According to GW (G0W0 from HSE06), B<sub>2</sub>SbAs (Cm) (Cm order with 44% unlike pairs) has a computed band gap of 1.4 eV.
At the r2SCAN meta-GGA level, ZnCoBa<sub>2</sub>N<sub>2</sub> (Pmmm) shows a computed band gap of 0.0 eV.
At the B3PW91 level, Sr<sub>6</sub>SbP<sub>5</sub> (P31m) (on the lattice of Ca6SbP5) shows a computed band gap of 1.5 eV.
According to r2SCAN+rVV10, Zn<sub>3</sub>GeS<sub>4</sub> (Pmm2) has a computed band gap of 1.1 eV.
At the HSE06 hybrid DFT level, Cu<sub>3</sub>AuPd (C2/c) shows a computed band gap of 0.0 eV.
At the r2SCAN+rVV10 level, LiCuGa2Se2S2 (C2) shows a computed band gap of 1.7 eV.
According to ωB97X, Pb<sub>3</sub>MnO<sub>8</sub> (R-3m) has a computed band gap of 5.5 eV.
At the EV93 level, Hg<sub>2</sub>Cs<sub>2</sub>Te<sub>3</sub> (C2/m) (+1.5% shear strain between [100] and [010]) shows a computed band gap of 0.4 eV.
At the r2SCAN meta-GGA level, Na2PtC6N6 (P-31m) shows a computed band gap of 5.9 eV.
According to M06-SX, Fe<sub>3</sub>UB<sub>2</sub> (P6/mmm) (+1.5% biaxial strain in the (0001) plane) has a computed band gap of 0.0 eV.
At the HSE06 hybrid DFT level, In<sub>2</sub>K<sub>2</sub>S<sub>3</sub>Te (C2) shows a computed band gap of 2.8 eV.
At the HSEsol level, Cu<sub>4</sub>Zr<sub>6</sub>HfY (I4mm) shows a computed band gap of 0.0 eV.